{"formula": "Ca5InGa2", "sg": "I4/mcm, tetragonal", "xc": "r2SCAN", "field gradient Vzz (In) [×10²¹ V/m²]": 1.80, "field gradient's asymmetry (In)": 0.00, "quadrupole coupling size (In) [MHz]": 33.6, "highest NQR line (In) [MHz]": 5.61, "field gradient Vzz (Ga) [×10²¹ V/m²]": -7.11, "field gradient's asymmetry (Ga)": 0.27}